Computed values

trigonal Nd2ONCl (P3m1) by DFT (r2SCAN) → number of 3p electrons per chlorine atom in filled states 5.5, centre of gravity of the occupied Cl 3p states with respect to the top of the valence band -4.07 eV
monoclinic VB2O4 (C2/c) by r²SCAN+U → net magnetization 0.00 μ_B/atom
AgGa5Se8 (P-42m) by r²SCAN+rVV10 → electron effective mass 0.17 m₀
TbCu4Al8 (I4/mmm) by DFT (r2SCAN) → wavelength of the dip in R(λ) 660 nm, R at the reflectance dip 63 %
Ba3Si2P4 (C2/c) by hybrid DFT (HSE06) → calculated E_g (direct) 1.55 eV, calculated band gap including spin-orbit coupling 1.24 eV
tetragonal CeIr2P2 (P4/nmm) by DFT (r2SCAN) → number of 3p electrons per phosphorus atom in filled states 3.4, DOS-weighted average of E − E_F over occupied P 3p states -5.33 eV
Hf3PdZn2 (P4mm) by DFT (r2SCAN) → N(E_F) including spin-orbit coupling 0.51 per eV per atom
NpGa3 (Pm-3m) by DFT (r2SCAN) → mean Bader effective charge Q_B of Np 1.09 e, mean Bader effective charge Q_B of Ga -0.36 e